Computed values

With r²SCAN+rVV10, we obtain for orthorhombic MnGeO2 (Cmc21) (+2% biaxial strain in the (010) plane, other dimensions held) a largest spin moment on one atom of 4.391 μB, an energy relative to the unstrained cell of 4.641 meV/atom and a mean in-plane stress, positive in tension of 2.997 GPa. With HSE06+D3(BJ), we obtain for VS3 (P-1) (+1.5% shear strain between [100] and [010]) a largest spin moment on one atom of 1.179 μB, an energy relative to the unstrained cell of 0.452 meV/atom and a shear stress of 0.567 GPa. With mBJ, we obtain for α-O (C2/m) a largest spin moment on one atom of 0.891 μB. Calculations on orthorhombic BaCu3O4 (Cmmm) (+2.25% uniaxial strain along [001], other dimensions held) with GGA-PBEsol (remark: doubtful) yield a largest spin moment on one atom of 0.177 μB and an energy relative to the unstrained cell of 1.102 meV/atom.